Computed values

Calculations on a neutral palladium vacancy in cubic AgPdSc₂ (Fm-3m) (32-atom supercell) with optB88-vdW yield a density of states within about 0.4 eV of the Fermi level of 0.927 states/eV per atom.
Calculations on monoclinic Cs₃F₆Ir (C2/m) with SevenNet-l3i5 (machine-learned potential) (remark: without LO-TO splitting) yield a highest zone-center phonon frequency of 507 cm⁻¹.
With GGA-PBEsol, we obtain for orthorhombic Nb₅PtRu₆ (Immm) a lowest optical phonon at the zone centre (negative if imaginary) of 78.33 cm⁻¹.
With MGGAC, we obtain for a substitutional cadmium impurity at the zinc site in tetragonal CFeLa₂Zn (P4/mmm) (1 out of 6) a spin polarisation near the Fermi level of 0.89 %, a net spin moment of the cell of 8.822 μB and a largest spin moment on one atom of 2.375 μB.
With optPBE-vdW, we obtain for the (100) surface of SnTe5 (P2/m) (21.9 Å film) a work function of 5.31 eV.
With r²SCAN, we obtain for a substitutional manganese impurity at the copper site in tetragonal CuHfPt₆ (P4/mmm) (1 out of 4) a density of states within about 0.4 eV of the Fermi level of 0.723 states/eV per atom, a spin polarisation near the Fermi level of 2.85 % and a largest spin moment on one atom of 4.236 μB.
Calculations on a substitutional selenium impurity at the oxygen site in rutile ruthenium oxide (1 out of 16) with r²SCAN yield a substitution energy of 4.01 eV.
With LAK, we obtain for neutral interstitial aluminum in tetragonal AgAl₅Ga (P4/mmm) (28-atom host supercell, chemical potentials taken from the elemental phases) (remark: doubtful: it includes the strain energy of another functional's geometry) a formation energy of -0.17 eV.
With r2SCAN+rVV10, we obtain for a substitutional tellurium impurity at the silicon site (site 1 of 3) in 6H-carborundum (P6₃mc) (1 out of 24) a substitution energy of 7.80 eV.
With GGA-PBEsol, we obtain for a (010)-oriented surface of monoclinic GaLa₂Rh (P2₁/m) (7.8 Å thick layer) a surface energy of 1.00 J/m².
Calculations on a substitutional sulfur impurity at the phosphorus site (site 1 of 3) in monoclinic ordered InP₀.₃₇₅As₀.₂₅Sb₀.₃₇₅ (Cm) (1 out of 9) with r²SCAN (remark: doubtful) yield a substitution energy of -0.22 eV.
With BLYP, we obtain for a (110)-oriented surface of orthorhombic Au₂CsP (Cmcm) (8.7 Å thick layer) an ionization potential of 3.07 eV.
With r²SCAN, we obtain for a neutral tellurium vacancy (site 4 of 4) in orthorhombic ordered Cd₀.₇₅Zn₀.₂₅Te (Pmc2₁) (32-atom supercell) a mean outward shift of the defect site's first shell of neighbours of -0.223 Å and a largest shift of a host atom of 1.527 Å.
With vdW-DF3-opt2, we obtain for monoclinic ordered W₀.₆Mo₀.₄S₁.₄Se₀.₆ (Cm) a calculated smallest direct gap of 1.362 eV.
Calculations on Cd4HgSSe4 (Imm2) with GGA-PBEsol (remark: without LO-TO splitting) yield a highest zone-center phonon frequency of 251 cm⁻¹.
With r2SCAN+rVV10, we obtain for a (11-20)-oriented surface of hexagonal AuHfIn (P-6m2) (9.3 Å thick layer) a work function of 4.52 eV.
Calculations on orthorhombic ordered CsRbTe₀.₅Se₀.₅ (Imma) with r²SCAN yield a mean electron effective mass of 0.33 electron masses.
With r²SCAN, we obtain for a film, in (110) orientation, of Pt₅Rh₄ (thickness ≈ 12 Å, indexed as {100} in the underlying cubic cell) a density of states within about 0.2 eV of the Fermi level of 1.783 states/eV per atom.
Calculations on a neutral phosphorus vacancy in monoclinic CaH₄O₄P₂ (C2/c) (44-atom supercell) with r²SCAN yield a net spin moment of the cell of 1 μB and a largest spin moment on one atom of 0.139 μB.
Calculations on Pb substituting for Mg in Mg2YPd5 (I4/mmm) (1 in 8) with GGA-PBEsol yield a substitution energy of 0.89 eV.
Calculations on a substitutional barium impurity at the strontium site in tetragonal AgPdSi₂Sr (I-4m2) (1 out of 5) with r²SCAN yield a lattice constant a of 4.410 Å, a lattice constant c of 10.04 Å, a mean distance from the doped site to its 16 nearest neighbours of 3.365 Å and a change in volume per atom of 1.590 %.
Calculations on a (100)-oriented surface of tetragonal Al₂AsGaSb₂ (I-4m2) (6.4 Å thick layer) with r2SCAN+D3(BJ)-ATM yield a surface energy of 0.80 J/m².
With r²SCAN, we obtain for a substitutional molybdenum impurity at the indium site in wurtzite indium mononitride (1 out of 18) (remark: doubtful: the moment doesn't fit the electron count, so bands are partly filled on this k-mesh) a net spin moment of the cell of 2.038 μB and a largest spin moment on one atom of 1.494 μB.
With r2SCAN+SOC, we obtain for a neutral tantalum vacancy in tetragonal GeTaY (I4/mmm) (30-atom host supercell, chemical potentials taken from the elemental phases) (remark: doubtful: it includes the strain energy of another functional's geometry) a formation energy of 2.07 eV.
Calculations on a neutral oxygen vacancy (3-fold site) in orthorhombic BaCl₂O₈ (Fddd) (44-atom supercell) with GGA-PBEsol yield a calculated widest gap near the Fermi level of 5.267 eV and a calculated gap between filled and empty levels of 5.267 eV.
Calculations on tetragonal BiO₄S₈Sb₇ (I4mm) with r2SCAN+D3(BJ) yield a median energy of the optical transitions of 1.788 eV and an energy of mixing from Bi2OS2 and Sb2OS2 in the P4/nmm structure of -11.99 meV/atom.
With HSE, we obtain for tetragonal Ge₂Nb₂W (P4/mbm) a formation energy of -0.29 eV per atom.
Calculations on monoclinic ordered Zr₀.₅Hf₀.₅S₁.₅Te₀.₅ (Cm) with r2SCAN+D3(BJ) yield a mean distance from Te to its 3 nearest neighbours of 2.882 Å.
With GGA-PBEsol, we obtain for a (100)-oriented surface of tetragonal AgTi₂ (I4/mmm) (5.8 Å thick layer) a work function of 3.72 eV.
With SOGGA, we obtain for a neutral Li interstitial in Sr3FeN3 (P63/m) (28-atom cell, from the pure elements) (remark: doubtful: it includes the strain energy of another functional's geometry) a formation energy of 1.37 eV.
With GGA-PBEsol, we obtain for the (110) surface of CrAs2 (Cmc21) (8.8 Å film) (remark: doubtful) a work function of 4.08 eV.
With vdW-DF3-opt1, we obtain for a substitutional chlorine impurity at the fluorine site in rhombohedral aluminum trifluoride (1 out of 24) a substitution energy of 3.79 eV.